Calculated properties

crystal; space group; system; functional; transverse sound velocity v_t of the polycrystalline aggregate [km s⁻¹]; θ_D from elastic constants [K]; measured
IrNi8; I4/mmm; -; DFT-PBEsol; 3.133; 470.4; -
Fe2WCSn; P4/mmm; -; DFT-PBEsol; 3.116; 444.4; -
ZrCrAs; Pnma; -; DFT-PBEsol; 3.371; 444.8; -
LaGdO3 (lanthanum gadolinium oxide); P2/c; -; DFT-PBEsol; 2.442; 332.2; -
TiSiO4; Cmmm; -; DFT-PBEsol; 5.934; 939.6; -
U2Rh2Ga; P4/mbm; -; DFT-PBEsol; 1.595; 202.2; -
rutile niobium dioxide; -; -; DFT-HSE06; 4.472; 657.4; "NbO2 (low-temperature phase (distorted rutile), I41/a): Debye temperature 596 K (from elastic constants); NbO2 (tetragonal, I41/a): transverse speed of sound 4.069 km/s (298 K, Hill average from single-crystal constants, ultrasonic pulse)"
Ta2NbMo3; I4/mmm; I4/mmm ordering, 67% unlike pairs; PET-OMat-S (machine-learned potential); 2.179; 285.4; -
AlFeNi2C; P4/mmm; -; DFT-PBEsol; 3.756; 575.3; -
Al4NP2As; Pm; -; DFT-r2SCAN; 4.328; 547.4; -
UAsS; I4/mmm; -; DFT-r2SCAN; 2.550; 302.8; -
Mg2Pt4AlGa3; C2; -; PET-OMAD-S (machine-learned potential); 1.630; 215.3; -